1. an adlayer of atomic Cl on Pt(111), 1.29 nm² cell: RPBE//rev-vdW-DF2 average formation energy per adsorbed species at 0.8 per square nanometre, relative to Cl2 in the gas phase -0.91 eV, average formation energy per adsorbed species at 3.1 per square nanometre, relative to Cl2 in the gas phase -0.83 eV, average formation energy per adsorbed species at 4.7 per square nanometre, relative to Cl2 in the gas phase -0.83 eV, average formation energy per adsorbed species at 6.2 per square nanometre, relative to Cl2 in the gas phase -0.80 eV, average formation energy per adsorbed species at 7.8 per square nanometre, relative to Cl2 in the gas phase -0.69 eV, average formation energy per adsorbed species at 9.3 per square nanometre, relative to Cl2 in the gas phase -0.57 eV